Calculated properties

According to r2SCAN on HSE06 geometries, a vacancy of B next to interstitial H in h-BN (space group P63/mmc) (at the measured lattice, charge -1, spin 1/2, about C2v symmetry, nucleus: B with 3 N at 1.41 to 1.48 Å, 1.41 Å from the atom with the most spin, mean of 2 alike) (remark: in a test radical the isotropic part was over 25% off the all-electron value) has an isotropic component of the boron-11 hyperfine interaction of 5.28 MHz and an axial part b of the boron-11 hyperfine tensor (where A∥ = a + 2b) of 5.19 MHz.